compound  symmetry  system  theory  remark  result
ScAu2AgGa2  P-3m1  -  AM05  -  DOS within ~0.2 eV of EF 0.473 states/eV per atom
tetragonal KRuO₃  P4/mmm, No. 123  -  DFT-PBEsol  -  DOS within ~0.2 eV of EF 0.753 states/eV per atom; direction-averaged Drude plasma frequency 5.190 eV; in-plane Drude plasma frequency 5.202 eV; free-carrier plasma energy in the c direction 5.166 eV; direction-averaged resistivity scaling figure of merit (ρ0λ) 7.641 10⁻¹⁶ Ω m²; ρλ perpendicular to the c-axis 7.653 10⁻¹⁶ Ω m²
tetragonal Ta₅Rh  P4/mmm, No. 123  -1% (001) biaxial strain  DFT-PBEsol  -  DOS within ~0.2 eV of EF 0.796 states/eV per atom; strain energy 3.226 meV atom⁻¹; direction-averaged in-plane stress σip (positive for tension) -3.038 GPa
tetragonal Mg₂ScSn  P4/mmm, No. 123  -  DFT-r2SCAN  -  DOS within ~0.2 eV of EF 0.351 states/eV per atom; ⟨vF⟩ 6.808 10⁵ m/s; direction-averaged Drude plasma frequency 4.611 eV; in-plane Drude plasma frequency 4.740 eV; free-carrier plasma energy in the c direction 4.340 eV; direction-averaged resistivity scaling figure of merit (ρ0λ) 16.87 10⁻¹⁶ Ω m²
cubic ZrAu₂Al  Fm-3m, No. 225  -  DFT-r2SCAN  -  DOS within ~0.2 eV of EF 0.315 states/eV per atom; ⟨vF⟩ 7.598 10⁵ m/s
trigonal VTaCSe₂  P3m1, No. 156  -0.75% (11-20) biaxial strain  HSE06+D3(BJ)  -  DOS within ~0.2 eV of EF 0.145 states/eV per atom; strain energy 1.222 meV atom⁻¹; direction-averaged in-plane stress σip (positive for tension) -1.862 GPa
hexagonal YRuGa  P-62m, No. 189  -  DFT-r2SCAN  -  DOS within ~0.2 eV of EF 0.719 states/eV per atom
cubic Zr₃TaN  Pm-3m, No. 221  keeping the Ti₃TaN lattice  DFT-HSE06  -  DOS within ~0.2 eV of EF 0.387 states/eV per atom
tetragonal W₅Mo₄  I4/mmm, No. 139  -3% biaxial (100) strain at constant perpendicular cell length  DFT-r2SCAN  -  DOS within ~0.2 eV of EF 0.460 states/eV per atom; strain energy 68.68 meV atom⁻¹; direction-averaged in-plane stress σip (positive for tension) -24.83 GPa
NaNS3  R-3c  -  r²SCAN+rVV10  -  DOS within ~0.2 eV of EF 0.101 states/eV per atom
tetragonal MnOsAl  P4/nmm, No. 129  -  optB88-vdW  -  DOS within ~0.2 eV of EF 0.890 states/eV per atom
rhombohedral Pd₃S₂  R32, No. 155  -  DFT (LDA)  -  DOS within ~0.2 eV of EF 0.329 states/eV per atom; direction-averaged Drude plasma frequency 3.149 eV; in-plane Drude plasma frequency 3.083 eV; free-carrier plasma energy in the c direction 3.277 eV; direction-averaged resistivity scaling figure of merit (ρ0λ) 22.55 10⁻¹⁶ Ω m²; ρλ perpendicular to the c-axis 22.91 10⁻¹⁶ Ω m²
AgSn2Sb  R-3m  -  DFT-PBEsol  -  DOS within ~0.2 eV of EF 0.430 states/eV per atom; ⟨vF⟩ 9.495 10⁵ m/s; modulus of rigidity (Hill average) 17.56 GPa; aggregate Young's modulus Y (VRH) 48.15 GPa; elastic tensor component C11 87.03 GPa; elastic tensor component C12 43.28 GPa
tetragonal V₂AuCu  P4mm, No. 99  -  DFT-PBEsol  -  DOS within ~0.2 eV of EF 1.225 states/eV per atom; ⟨vF⟩ 2.299 10⁵ m/s; modulus of rigidity (Hill average) 49.36 GPa; aggregate Young's modulus Y (VRH) 136.3 GPa; elastic tensor component C11 220.0 GPa; elastic tensor component C12 201.6 GPa
orthorhombic Lu₂Pd₂Si  Immm, No. 71  -  SG4  doubtful  DOS within ~0.2 eV of EF 0.620 states/eV per atom
hexagonal Ta₄Al₃  P6/mmm, No. 191  -  DFT-HSE06  -  DOS within ~0.2 eV of EF 0.582 states/eV per atom